Calculated properties

| Compound | System | Theory | Remark | Excess energy of N on a substitutional site over the most favorable N configuration there [eV] | Relative energy of interstitial N, referenced to the most stable N state there [eV] |
|---|---|---|---|---|---|
| N diffusion along the coincidence interface of Cu(111) with Al-terminated α-Al2O3(0001) | 13:4 heterointerface supercell, azimuthal angle 13.9°, misfit strain of -4.2% and -4.2% accommodated in Al2O3 | PBEsol | the same calculation in r2SCAN missed its lab check; an idealized interface; the cell's two interfaces act on each other across the thin layer | 0.04 | 0.00 |